Calculated properties

orthorhombic La3Pt4Ge4 [Imm2] | r2SCAN | E_f: -1.03 eV/atom
Rb4MnF6 [P4/mmm] | r2SCAN+U | E_f: -2.95 eV/atom
tetragonal barium tetrafluoroberyllate [I41/a] | HSE06 | calculated direct band gap: 9.92 eV
Cs4BaU3O12 [Im-3] | HSE06 | calculated direct band gap: 3.99 eV
orthorhombic Li2Ge2Se5 [Cmc21] | r2SCAN | average volume per atom: 25.4 Å^3/atom
Ca2MnO4 [I4/mmm] | r2SCAN+U | E_f: -2.78 eV/atom
orthorhombic Cs3Au3P2 [Cmce] | r2SCAN+rVV10 | volumetric mass density: 6.72 g/cm^3 | formation energy with respect to competing phases: 13 meV atom⁻¹ | cohesive energy: 3.19 eV/atom
tetragonal Rb2KAgH5 [I4/mcm] | r2SCAN | net Bader charge of hydrogen: -0.48 e
orthorhombic WRe2B6 [Cmcm] | r2SCAN | K0: 343 GPa
monoclinic KLa2OsO6 [P21/c] | r2SCAN | magnetization M: 0.00 μB per atom
orthorhombic rubidium stannate [Cmcm] | r2SCAN+rVV10 | K0: 54 GPa
rhombohedral KBaCoF6 [R-3m] | r2SCAN+U | volumetric mass density: 4.64 g/cm^3 | formation energy with respect to competing phases: -2 meV atom⁻¹
cubic YAu2Sn [Fm-3m] | r2SCAN | magnetization M: 0.00 μB per atom
stannite-type CuMn2InSe4 [I-42m] | r2SCAN | volumetric mass density: 5.08 g/cm^3 | formation energy with respect to competing phases: 5 meV atom⁻¹ | cohesive energy: 3.60 eV/atom
rhombohedral RbTa(BO3)2 [R-3c] | r2SCAN | G: 38 GPa | Young's modulus: 94 GPa
CuAlSnS4 [Imma] | r2SCAN | magnetization M: 0.00 μB per atom